First-principles data

Task: estimate the optB88-vdW result for Cr1 Ni2 Pd1 [P4/mmm, No. 123].
Answer: mean density of states in a window of roughly ±0.4 eV centred on E_F 1.231 states/eV per atom, spin polarization around the Fermi energy 62.97 % and largest single-site spin moment (m_max) 2.336 μB